The H interstitial (H(i)) in MgO (total magnetic moment 1 μB for q = 0 and 0 μB for q = -1) was studied in HSE (remark: one charge is never the lowest (negative U)), where its acceptor ionization energy (1-/0) equals 4.16 eV and its trap depth E_c − E_t (1-/0) equals 2.38 eV.